β-MoGe2 (I4/mmm), (100) surface, 6.6 Å film
functional: r2SCAN+SOC
γ_surf: 2.11 J m-2

Pd7Cu4Ga (P-3m1), (10-10) surface, 7.3 Å film
functional: DFT-PBEsol
remark: doubtful
density of states N(E) averaged over approximately EF ± 0.2 eV: 0.621 states/eV per atom

Na2Li2SrP2 (R-3m), Zn substituting for Li, 1 in 14
functional: DFT-HSE06
calculated largest energy gap near the Fermi level: 1.636 eV
calculated energy of the lowest unoccupied state relative to the highest occupied state: 0.000 eV

Y8IrZn2 (C2/m), (110) face, slab thickness = 9.6 Å
functional: DFT-r2SCAN
average nearest-neighbor distance: 2.836 angstrom
geometric slab thickness excluding atomic radii: 9.182 angstrom
separation of the closest pair of atoms: 2.703 angstrom

ZrSe2Cl2, F-on-Cl substitution (F(Cl)) in a sheet, doped with 8.33% fluorine
functional: DFT-r2SCAN
conduction band minimum below the vacuum level: 4.35 eV

FeNi2 (P-62m), (10-10) face, slab thickness = 5.9 Å
functional: DFT-r2SCAN
net magnetization: 1.48 μB/atom

AgAlS2 (Pna2_1), (010) face, slab thickness = 15.7 Å
functional: DFT-PBEsol
conduction band minimum below the vacuum level: 4.10 eV

Ta4V2C3 (P3m1), neutral Ta self-interstitial (Ta(i)), 36-atom host supercell
functional: mBEEF
density of states N(E) averaged over approximately EF ± 0.4 eV: 0.451 states/eV per atom

PtPdIn (C2/m)
functional: DFT-PBEsol
K0: 179 GPa

Pt6AuSn (P4/mmm), Cu substituting for Au, 1 in 4
functional: DFT-PBEsol
substitutional energy: -0.49 eV

SrAgSi (I-4m2), Pd-on-Ag substitution (Pd(Ag)), 1 out of 10
functional: PET-OMAD-S (machine-learned potential)
substitutional energy: -0.88 eV

LaCN2F, film with its surfaces parallel to the (110) planes, thickness: approx. 13 Å, indexing: ordered cell
functional: HSEsol
conduction band minimum below the vacuum level: 2.02 eV